crystal	space group	functional	result
La2RuPt3Ga4	P-4m2	DFT (r2SCAN)	quadrupole coupling size (Ru) 74.3 MHz; highest NQR line (Ru) 22.3 MHz
HfIn2	Cmcm	DFT (r2SCAN)	resistivity times mean free path along worst axis 22.0 ×10⁻¹⁶ Ω m²
La2YMgO	P4/mmm	r2SCAN+rVV10	volume 25.3 Å³ per atom
Hf2Nb2Al3	P6/mmm	DFT (r2SCAN)	states at Fermi level with spin-orbit coupling 0.43 per eV per atom; cohesive energy with spin-orbit coupling 5.54 eV/atom
Fe4B3	Pnma	DFT (r2SCAN)	mean Bader charge (Fe) 0.46 e; mean Bader charge (B) -0.61 e
elpasolite Cs2KCrF6	-	r2SCAN+U	computed band gap 4.21 eV
BiMgO3	R3	hybrid DFT (HSE06)	computed band gap 1.98 eV
Li2SrPbCl6	R3	r2SCAN+rVV10	electron density of states mass 0.86 m_e; effective density of conduction states at 300 K 2e+19 per cm³; distance to the next conduction band 1.27 eV; hole mass 4.4 m_e; hole density of states mass 14 m_e; effective density of valence states at 300 K 1.2e+21 per cm³